{"compound": "SiO₂(101) (α-cristobalite, 4.9 single silanols/nm²)", "system": "band of the bend of OH bonded to Si (mixed with the Si-O stretch of OH bonded to Si; motion of the slab's own bonds; 2 modes per cell) at the reacting site before the step O-H* + Mo(NMe2)4 → O-Mo(NMe2)3* + HNMe2, 1.6 nm² cell", "method": "r2SCAN+rVV10", "remark": "not checked against measurements", "I_IR per cell (E ⊥ surface) [km/mol]": 2.2}